crystal  symmetry  case  method  remark  result
H-covered Si(001)-2×1, strained by −1.5% in its plane  -  neutral As atom on Si's site, 2.29 nm² cell  r2SCAN+rVV10  -  mean length of the As atom's bonds to the host (in the top atomic layer) 2.41 Å; mean length of the As atom's bonds to the host (in the second atomic layer) 2.41 Å; mean length of the As atom's bonds to the host (in the third atomic layer (between the dimer rows)) 2.44 Å; mean length of the As atom's bonds to the host (in the third atomic layer (under a dimer row)) 2.39 Å; mean length of the As atom's bonds to the host (in the fourth atomic layer (between the dimer rows)) 2.43 Å; mean length of the As atom's bonds to the host (in the fourth atomic layer (under a dimer row)) 2.38 Å
perovskite SrTiO3  -  (001) film clamped to the lattice of SrVO3, space group I4cm, pseudocubic axes a ≤ b  r2SCAN+rVV10  this method missed its lab check; the cell is polar, so this may be a frozen ferroelectric's response; r2SCAN+rVV10 missed a lab check of how strain shifts anatase's soft mode; omits the quantum motion that keeps real SrTiO3 non-polar  soft-mode frequency along a 151 cm-1; soft-mode frequency along b 151 cm-1; soft-mode frequency along c 138 cm-1; soft-mode share of the ionic permittivity along a 0.35; soft-mode share of the ionic permittivity along b 0.35; soft-mode share of the ionic permittivity along c 0.28
4H-silicon carbide  P6₃mc  Mg dopant on a Si site, 4H, k site of the Si sublattice, charge state -1 with S = 1/2, near-Cs symmetry  hybrid DFT (HSE06)  -  net spin on all the C atoms 0.93 electrons; net spin on all the Mg atoms 0.05 electrons; net spin on all the Si atoms 0.02 electrons
gas-phase reaction GeMe3(NMe2) → GeHMe3 + MeN=CH2  -  -  ωB97M(2)//PBE0-D3(BJ)  not checked against measurements  activation enthalpy at 298 K (one step) 341.5 kJ/mol
O vacancy in an Mo(110)/amorphous SiO₂/Mo(110) stack with 1.8 more O per nm²  -  distance to the outermost electrode plane 5.6 Å, interface 1, in am-SiO₂, coordination 2 Si, sheet density 8.9×10¹³ cm⁻²  DFT (r2SCAN)  one site in one model  charge state at the electrode's Fermi level 0.00 e; number of Bader electrons that the electrode gains from the defect -0.10; shortest distance across the vacancy, Si-Si 2.44 Å
Pb-substituted rutile TiO₂ (12-f.u. supercell, 1 Pb_Ti, 1 oxygen vacancy)  -  most stable configuration found, fully relaxed, Pm symmetry, ideal rutile axes, a ≤ b  DFT (LDA)  the same calculation in PBEsol on the r2SCAN+rVV10 structure missed its lab check; the rutile cell is partly reconstructed; the rutile cell can't hold a distortion that may lower it  optical permittivity along a 6.96; optical permittivity along b 6.96; optical permittivity along c 8.00
beta-strontium disilicide  I4₁/amd  geometry optimized at the r²SCAN level  LAK + Boltzmann transport with a constant mean free path  not checked against measurements  transverse orbital magnetoresistance Δρ/ρ (averaged over three axes, with field times mean free path at 100 T nm) 2.2 %; transverse orbital magnetoresistance Δρ/ρ (averaged over three axes, with field times mean free path at 1000 T nm) 47 %; longitudinal orbital magnetoresistance Δρ/ρ (averaged over three axes, with field times mean free path at 100 T nm) 1.2 %; longitudinal orbital magnetoresistance Δρ/ρ (averaged over three axes, with field times mean free path at 1000 T nm) 20 %
gas-phase protolysis WOCl4 + (CH3)2NNH2 → WO(CH3N(CH3)NH)Cl3 + HCl  -  -  transition-state theory with Eckart tunneling on r2SCAN-D4//ωB97X-D3(BJ)  the same calculation in ωB97M-V missed its lab check on rates; overstated, as the saddle lies below the reactants  log10 of the rate constant in cm³ molecule⁻¹ s⁻¹ (100 °C, high-pressure limit) -11.9; log10 of the rate constant in cm³ molecule⁻¹ s⁻¹ (200 °C, high-pressure limit) -12.7; log10 of the rate constant in cm³ molecule⁻¹ s⁻¹ (300 °C, high-pressure limit) -13.2; log10 of the rate constant in cm³ molecule⁻¹ s⁻¹ (400 °C, high-pressure limit) -13.5
reaction Al(CH3CH(CH2)CH3)(Cp)* → Al(Cp)* + CH3CH(CH2)CH3* on Al-terminated Al3Ti(110)  -  -  RPBE//rev-vdW-DF2  this method puts whole depositions too far uphill  reaction energy (each species adsorbed separately) -0.29 eV
non-crystalline SiO₂ with 4.1 surface OH groups per square nanometer  -  reaction [C2H3O2]* + Ru(acac)2(CO)2 → [C2H3O2]Ru(acac)2(CO)* + CO (Ru(acac)2(CO)2 = bis(acetylacetonato)dicarbonylruthenium) at a full inhibitor layer of acetic acid (bound by AcOH + OH* → C2H3O2* + H2O; 3.4 per nm²), less one molecule per cell,, surface cell area 1.45 nm², p = 10 Pa  transition-state theory on HSE06-D3(BJ)//r2SCAN+rVV10  not checked against measurements; an unconfirmed saddle; one patch of a glass that a learned potential made; the separated products may be too high; the slab has a lower form; with estimated vibrations  log10 of the net rate per site in s⁻¹, ignoring competing reactions (150 °C) -22.2; log10 of the net rate per site in s⁻¹, ignoring competing reactions (250 °C) -18.6; log10 of the net rate per site in s⁻¹, ignoring competing reactions (350 °C) -16.2
bare CoSi2(111), ending in a Si-Co-Si trilayer  -  Al atom (in C4H10AlO; bonded to O and C, and to Co of the surface) of reacted AlMe2(OiPr) (split into C4H10AlO (on Co and Si) and CH3 (on Si)), coverage 0.91 per nm²  r2SCAN on r2SCAN+rVV10 geometries  other products may be lower  Bader charge of Al (ground state) 2.11 e; Bader charge of Al (with the core hole, counting its charge) 1.32 e; adsorbate's gain of Bader electrons with the core hole (which overstates the charge transfer) 1.57
clean wurtzite ZnO(10-10)  -  surface Zn atom (bonded to 3 O; 0.3 Å below the surface's top heavy atom; one of 8 alike)  PBEsol ΔSCF on r2SCAN+rVV10 geometries  its calibration, in a metal, may not carry over  core-level Zn 2p3/2 binding energy (from the vacuum level, calibrated to one measured line) 1026.81 eV
gaseous AuCl(CNMe)  -  name: chloro(methyl isocyanide)gold  CCSD(T)//ωB97X-D3(BJ)  not checked against measurements  vertical ionization energy 9.38 eV; adiabatic ionization energy 9.34 eV; adiabatic electron affinity 0.58 eV; anion vertical detachment energy 1.85 eV
a-InGaZnO (In:Ga:Zn = 10:1:1)  -  O atom (neighbours In at 2.14 Å (which has 5 O), In at 2.17 Å (5 O), In at 2.22 Å (5 O), In at 2.31 Å (6 O); 2.76 Å from the defect) at an O vacancy holding one H (charge +1; as H on metal; the missing O was bonded to 2 In and 1 Ga; nearest metals Ga at 2.0 Å, In at 2.4 Å, In at 2.7 Å, In at 3.1 Å and In at 3.3 Å)  DFT (r2SCAN)  such values missed their lab check; a learned potential made the glass; the sign means little, as η is near 1  quadrupole coupling C_Q of ¹⁷O 2.72 MHz; field-gradient asymmetry η 0.89
a-Ga₂O₃  -  Ga atom (bonded to 5 O; to 6 O without the defect; 2.08 Å from the defect) at an O vacancy (charge +2; the missing O was bonded to 4 Ga; nearest metals Ga at 1.9 Å, Ga at 2.1 Å, Ga at 2.4 Å, Ga at 2.6 Å and Ga at 3.1 Å)  DFT (r2SCAN)  such values missed their lab check; a learned potential made the glass  quadrupole coupling C_Q of ⁷¹Ga -17.2 MHz; field-gradient asymmetry η 0.30
diamond cubic silicon  Fd-3m  Re interstitial, charge 0, spin 1/2, about D2 symmetry, nucleus: Re with 10 Si at 2.45 to 2.73 Å, part of the defect and with the most spin  DD-PBE0 on HSE06 geometries  sensitive to the k-mesh  net spin on the atom (in its Voronoi cell) 0.251 electrons
Ge(100)-p(2×2) (clean, buckled dimers)  -  surface Ge atom (bonded to 3 Ge, and to F of the adsorbate; 0.5 Å below the adsorbate-free surface's top heavy atom; one of 2 alike) beside reacted F2 (split into 2 × F (on Ge)), adsorbed at an areal density of 0.78/nm²  HSE06 ΔSCF on r2SCAN+rVV10 geometries  a 3p hole stands in for the 3d one; other products may be lower  core-level Ge 3d5/2 binding energy (from the vacuum level of the adsorbate-free surface, calibrated to one measured line) 34.38 eV; core-level Ge 3d5/2 binding-energy shift (relative to the substrate's own line) 0.56 eV
2H-molybdenum diselenide  P6₃/mmc  Sb dopant on a Mo site, chemical potentials referenced to the elemental phases  hybrid DFT (HSE06)  a hybrid suits this metal reservoir poorly; not checked against measurements  formation energy with Fermi level in mid gap 4.61 eV; most stable charge with Fermi level in mid gap -1 e; formation energy with Fermi level at valence band top (charge 0) 4.84 eV; formation energy with Fermi level at valence band top (charge -1) 5.32 eV; formation energy with Fermi level at valence band top (charge -2) 6.72 eV
nickel monoaluminide  Pm-3m  under uniaxial tension along [100], all other stress components relaxed  DFT-PBEsol  -  true tensile stress (at 15% tensile strain) 9.09 GPa; true tensile stress (at 17.5% tensile strain) 10.4 GPa; true tensile stress (at 20% tensile strain) 11.5 GPa; true tensile stress (at 22.5% tensile strain) 12.7 GPa; true tensile stress (at 25% tensile strain) 14.6 GPa; true tensile stress (at 27.5% tensile strain) 16.8 GPa
gas-phase dissociative electron attachment e⁻ + SeMe(SiH3) → SeMe + SiH3⁻  -  -  B2GP-PLYP-D3(BJ)//ωB97X-D3(BJ)  not checked against measurements  thermochemical threshold energy at 0 K 1.85 eV
rock-salt lanthanum monosulfide  Fm-3m  geometry optimized at the r²SCAN level  LAK  without dispersion, so weakly bound layers or chains may lie too far apart  ballistic conductance per area (across the (001) plane) 0.642 ×10¹⁵ S/m²; ballistic conductance per area (across the (110) plane) 0.662 ×10¹⁵ S/m²; ballistic conductance per area (across the (111) plane) 0.671 ×10¹⁵ S/m²
elementary step CH₃NH* + * → CH₃* + NH* on tetragonal MoSi₂(112) with Si termination  -  -  rev-vdW-DF2  this method missed its lab check  activation barrier from the adsorbed reactant 2.25 eV
rock salt AlN with Ca on 8.33% of the cation sites and V on 4.17% of the cation sites  -  stress-free, one quasi-random Al42Ca4V2N48 cell  r2SCAN+rVV10  -  mean Bader charge of Al 2.53 e; mean Bader charge of V 2.05 e; mean Bader charge of Ca 1.37 e; mean Bader charge of N -2.41 e
tungsten  Im-3m  step running along the [1-10] direction on the (110) facet, stepped (7 7 -2) face without reconstruction, monolayer steps, 11.1 Å terrace width, 11-coordinate W atom counting bonds up to 3.28 Å  DFT-PBEsol  -  outward displacement from the bulk site (normal to the vicinal surface) 0.01 Å; mean change in its bond lengths from the bulk -0.4 %; centre of its occupied d states (relative to the Fermi level) -2.57 eV